Computed values

bare Cu(100) substrate, ordered monolayer of the alkyne C14H26 (R-C≡CH → RCC* + ½ H2, R = dodecyl)
functional: optB88-vdW on rev-vdW-DF2 geometries
remark: not checked against measurements; a small difference, which magnifies errors
differential reaction energy per molecule from 3.94 to 4.51 molecules/nm² (negative = favorable): -1.8 eV
differential reaction energy per molecule from 4.51 to 5.26 molecules/nm² (negative = favorable): -2.4 eV

clean TiO$_2$ anatase (101), ordered monolayer of the phosphonic acid C2H7O3P (R-PO(OH)2 → RPO3H* + H*, R = ethyl, H* on a surface anion)
functional: r2SCAN+rVV10 on rev-vdW-DF2 geometries
remark: not checked against measurements; a small difference, which magnifies errors
differential reaction energy per molecule from 2.58 to 3.45 molecules/nm² (negative = favorable): -2.2 eV

unmodified HfO$_2$(-111) in the monoclinic phase, ordered monolayer of the thiol C6H6S (R-SH → RS* + H*, R = phenyl, H* on a surface anion)
functional: optB88-vdW on rev-vdW-DF2 geometries
remark: not checked against measurements; a small difference, which magnifies errors; at one density or more, protons moved, so the layer isn't quite the equation's product
differential reaction energy per molecule from 2.29 to 4.58 molecules/nm² (negative = favorable): -0.9 eV

amorphous Al2O3 with 7.2 OH per nm², inhibitor layer of dichlorodimethylsilane (bound by SiMe2Cl2 + H* → SiC2H6Cl* + HCl), 1.11 nm² cell
functional: rev-vdW-DF2//r2SCAN+rVV10
remark: r2SCAN+rVV10 missed its lab check on layers' densities and losses; one patch of a glass that a learned potential made; the slab has a lower form
incremental reaction energy per molecule from 0 to 0.9 molecules per nm²: -0.65 eV
incremental reaction energy per molecule from 0.9 to 1.8 molecules per nm²: -0.67 eV
incremental reaction energy per molecule from 1.8 to 2.7 molecules per nm²: -0.35 eV
incremental reaction energy per molecule from 2.7 to 3.6 molecules per nm²: 0.21 eV
incremental reaction energy per molecule from 3.6 to 4.5 molecules per nm²: 2.33 eV

a-SiO$_2$ slab with 4.1 surface OH per nm², inhibitor layer of hexanethiol (bound by HexSH + OH* → C6H13S* + H2O), slab cell with a surface area of 1.45 nm²
functional: HSE06-D3(BJ)//r2SCAN+rVV10
remark: r2SCAN+rVV10 missed its lab check on layers' densities and losses; one patch of a glass that a learned potential made; the full layer is unfavourable at 200 °C and 100 Pa; the slab has a lower form; this layer may not form
incremental reaction energy per molecule from 2.8 to 3.4 molecules per nm²: 0.18 eV
incremental reaction energy per molecule from 3.4 to 4.1 molecules per nm²: 0.84 eV

unmodified TiN (100) surface, ordered monolayer of the carboxylic acid C7H6O2 (R-COOH → RCOO* + ½ H2, R = phenyl)
functional: optB88-vdW on rev-vdW-DF2 geometries
remark: not checked against measurements; a small difference, which magnifies errors
differential reaction energy per molecule from 3.20 to 3.74 molecules/nm² (negative = favorable): -3.2 eV
differential reaction energy per molecule from 3.74 to 4.48 molecules/nm² (negative = favorable): -3.2 eV